First-principles data

crystal & space group & theory & G-modulus [GPa] & Young's modulus E [GPa] \\
\hline
tetragonal NaFeAs & No. 129 & r²SCAN & 31 & 76 \\